α-NaS in P-62m, Br substituting for S (site 2 of 2), 16.7% Br / PBE / a-axis length: 7.617 angstrom / c-axis length: 5.710 angstrom / mean distance between the dopant and the closest atom: 2.855 angstrom / lattice volume change on a per-atom basis: 4.569 %
cubic titanium carbide / PBEsol / N(E) within ~0.2 eV of EF: 0.150 states/eV per atom
AlSnN2H in P-6m2, no. 187, neutral vacant H site (Vac_H), 30-atom supercell, elemental reference states / PET-OMat-S (machine-learned potential) / E_f: 0.41 eV
Fe2Co3Ag3 in P4mm, no. 99 / r2SCAN (remark: doubtful: it includes the strain energy of another functional's geometry) / formation enthalpy: 0.23 eV atom⁻¹